We ran r2SCAN meta-GGA on a cubic Sm3ErO6(111) slab (Ia-3) (remark: 4f levels left out) and found that its E_vac − E_VBM (semilocal DFT) is 6.01 eV and its depth of the conduction band minimum below the vacuum level in semilocal DFT is 1.91 eV.